Computed values

When the rhombohedral LiRuO3(11-20) surface (R3c, no. 161) (t_film = 10.0 Å) is calculated with r2SCAN, the electronic density of states near the Fermi level (within about 0.2 eV) is 0.476 states/eV per atom.

We ran r2SCAN on the tetragonal CaTaIr(101) surface (P4/nmm, no. 129) (t_film = 7.5 Å) and found that its electronic density of states near the Fermi level (within about 0.2 eV) is 0.834 states/eV per atom.

We ran PBEsol+SOC on NpTe (Fm-3m) and found that its electronic density of states near the Fermi level (within about 0.2 eV) is 3.529 states/eV per atom, its largest single-site spin moment (m_max) is 3.554 μB and its magnitude of the largest atomic orbital magnetic moment is 3.467 μB.

When the (110) surface of ZrAg5 (P4/mmm) (6.2 Å film) is calculated with LDA, the electronic density of states near the Fermi level (within about 0.2 eV) is 0.530 states/eV per atom.

We ran PBEsol on the (100) surface of ThAu2Si2 (I4/mmm) (4.3 Å film) and found that its electronic density of states near the Fermi level (within about 0.2 eV) is 0.527 states/eV per atom.

We ran HSE06 on a thin (001)-oriented layer of Sc5Bi4Se (about 15 Å thick, orientation given in the ordered crystal's axes, with arsenic in place of the outermost bismuth) and found that its electronic density of states near the Fermi level (within about 0.2 eV) is 0.217 states/eV per atom.

When the orthorhombic NiAuSn2(100) surface (Pmmn, no. 59) (t_film = 3.8 Å) is calculated with r2SCAN, the electronic density of states near the Fermi level (within about 0.2 eV) is 0.638 states/eV per atom.

When the (11-20) surface of PdNi5 (P-6m2) (3.8 Å film) is calculated with HSE06, the electronic density of states near the Fermi level (within about 0.2 eV) is 0.239 states/eV per atom, the spin polarization ratio near the Fermi energy is 20.83 % and the largest single-site spin moment (m_max) is 1.260 μB.

When the monoclinic Ca2AgGaN(001) surface (P21/m, no. 11) (t_film = 7.4 Å) is calculated with N12, the electronic density of states near the Fermi level (within about 0.2 eV) is 0.342 states/eV per atom.

When the tetragonal MgSc2Ge2(101) surface (P4/mbm, no. 127) (t_film = 12.0 Å) is calculated with PBEsol, the electronic density of states near the Fermi level (within about 0.2 eV) is 0.469 states/eV per atom.

We ran MS-B86bl on cubic TaGe (P213, no. 198) and found that its electronic density of states near the Fermi level (within about 0.2 eV) is 0.351 states/eV per atom.

When a thin (10-10)-oriented layer of CoSn (approximately 10 Å thick, with Si on the outermost Sn sites) is calculated with r2SCAN (remark: doubtful: the cell isn't fully relaxed), the electronic density of states near the Fermi level (within about 0.2 eV) is 0.658 states/eV per atom, the spin polarization ratio near the Fermi energy is -10.74 % and the largest single-site spin moment (m_max) is 1.131 μB.